r2SCAN+rVV10 with HSE06 band edges gives the point defect V_N in C11H13ClN2O2 [P21, no. 4] (2a site at x = 0.15, y = 0.18, z = 0.61, in equilibrium with the competing phases the host would decompose into) a formation energy with Fermi level in mid gap of 2.67 eV.
r2SCAN with HSE06 band edges gives Cl on S's site in Rb2Ag4S3 [C2/m] (site 4i at 0.36 0 0.46) a transition level above valence band (+1/0) of 0.92 eV and a transition level below conduction band (+1/0) of 0.02 eV.
HSE06 predicts that P on Si's site next to Si on N's site in beta-Si3N4 [P63/m] (remark: some electrons of P_Si–Si_N(-4) may be the host's own; P_Si–Si_N(-4) may not be converged; P_Si–Si_N can rearrange into a lower defect; the host may rearrange around P_Si–Si_N(-4)) has a net spin moment (charge -4) of 0 μB.
r2SCAN with HSE06 band edges predicts that the point defect C_O in β-Li3PO4 (4b site (0.21, 0.69, 0.4), under growth conditions most favorable to the defect) has a formation energy with Fermi level in mid gap of 4.13 eV.